DFT results

Calculations on ScHf2AlC in P4/mmm with r2SCAN yield an average Bader charge of Sc of 1.49 e, an average Bader charge of Hf of 1.23 e, an average Bader charge of Al of -1.52 e and an average Bader charge of C of -2.43 e. Calculations on UPuFeIr in F$\bar{4}$3m with r2SCAN yield an average Bader charge of U of 0.89 e, an average Bader charge of Pu of 0.44 e, an average Bader charge of Fe of 0.10 e and an average Bader charge of Ir of -1.42 e. With r²SCAN+U, we obtain for HgNiO$_2$ in R$\bar{3}$m an average Bader charge of Hg of 0.79 e, an average Bader charge of Ni of 1.35 e and an average Bader charge of O of -1.07 e. Calculations on Dy$_2$RhSi$_3$ in P6$_3$/mmc with r2SCAN yield an average Bader charge of Dy of 1.62 e, an average Bader charge of Rh of -1.45 e and an average Bader charge of Si of -0.60 e. With r2SCAN, we obtain for CuAu$_3$Zn$_4$ in R$\bar{3}$m an average Bader charge of Cu of 0.03 e, an average Bader charge of Au of -0.72 e and an average Bader charge of Zn of 0.53 e. Calculations on Mg$_8$NiSn$_2$ in Immm with r2SCAN yield an average Bader charge of Mg of 1.40 e, an average Bader charge of Ni of -5.08 e and an average Bader charge of Sn of -3.08 e. With r2SCAN, we obtain for Ca$_3$Sn$_2$N$_2$ in I4/mmm an average Bader charge of Ca of 1.41 e, an average Bader charge of Sn of -0.37 e and an average Bader charge of N of -1.74 e. With r2SCAN, we obtain for Rb$_6$Si$_{10}$O$_{23}$ in Amm2 an average Bader charge of Rb of 0.89 e, an average Bader charge of Si of 3.33 e and an average Bader charge of O of -1.68 e.